Calculated properties

Crystal; Space group; Case; Functional; Remark; Result
Ca3As2O8; R-3m; -; r2SCAN; doubtful; hole eff. mass (directional harmonic avg.) 2.162 mₑ
cesium silver indium chloride double perovskite; -; neutral Cl vacancy (V(Cl)), 30-atom supercell, elemental reference states; vdW-DF; doubtful: it includes the strain energy of another functional's geometry; energy of formation 2.7 eV
Zr3CN2; No. 164; Ta substituting for Zr (Ta(Zr)) (next to 6 N), Ta doping level: 8.33%; PBE; -; "a-axis length 3.262 angstrom; lattice parameter c 7.974 angstrom; average distance from the dopant site to its 6 nearest neighbors 2.236 angstrom; ΔV/V (per-atom volumes) -1.081 %"
YInN2; I41/amd; (001) surface, 7.0 Å film; PBE; -; "average nearest-neighbor distance ⟨d_NN⟩ 2.318 angstrom; vertical distance between the film's topmost and bottommost nuclei 4.764 angstrom; min. internuclear distance 2.277 angstrom"
TiMoS4; No. 187; Sb substituting for Ti (Sb(Ti)), 1/4 substitution; r²SCAN+D3(BJ); -; density of states within about 0.4 eV of the Fermi energy 0.199 states/eV per atom
SnSi5; No. 157; neutral H at an interstitial site (H(i)), 36-atom simulation cell, Si-rich chemical potentials; LDA; doubtful: it includes the strain energy of another functional's geometry; energy of formation 0.8 eV
AlWRu; No. 156; (11-20) facet, 7.1 Å thick; PBEsol; -; density of states within about 0.2 eV of the Fermi energy 0.835 states/eV per atom
ZrGeSi4N8; No. 1; -; GFN1-xTB (tight binding); -; "hole eff. mass (directional harmonic avg.) 2.311 mₑ; G_Hill 43.01 GPa; E_VRH 118.4 GPa; maximum phonon frequency at Γ (simulation cell) 888.5 cm⁻¹; ΔE_mix vs. Cc GeSi2N4 and Cc ZrSi2N4 -201.3 meV atom⁻¹"
Sc3InN4; C2/m; Al substituting for In, 1 in 4; PBEsol; -; "theoretical maximum gap around the Fermi energy 0.559 eV; theoretical energy separation between the highest filled and lowest empty states 0.559 eV"
Ta3TiC4; No. 123; -; PBEsol; -; density of states within about 0.4 eV of the Fermi energy 0.302 states/eV per atom
Li8SbAsV2O12; C2; -; PET-OMat-S (machine-learned potential); not the ground state; "G_Hill 48.66 GPa; E_VRH 124.5 GPa; maximum phonon frequency at Γ (simulation cell) 636.7 cm⁻¹; ΔE_mix vs. C2 Li4SbVO6 and C2 Li4AsVO6 -0.344 meV atom⁻¹; ν (Hill average) 0.279; polycrystalline longitudinal elastic wave velocity v_l 6.279 km s⁻¹"
In2PAs; No. 122; (110) facet, 8.5 Å thick; PET-OMAD-S (machine-learned potential); -; surface energy 0.6 J m⁻²
NbRu3; P4/mmm; Cu substituting for Ru (site 2 of 2), under -1.6% of biaxial strain in the (001) plane, 16.7% Cu; PBEsol; -; density of states within about 0.4 eV of the Fermi energy 0.943 states/eV per atom
Al3Ge; No. 194; -; PBEsol; -; density of states within about 0.4 eV of the Fermi energy 0.450 states/eV per atom
trigonal tellurium; -; substitutional Se atom (Se(Te)), 1/27 substitution; PET-MAD-S 1.6 (machine-learned potential); doubtful: it includes the strain energy of another functional's geometry; ΔE_sub 0.1 eV
Sr2PbO4-type cadmium orthostannate; -; (010) facet, 14.9 Å thick; PBE; -; theoretical minimum direct energy gap 0.521 eV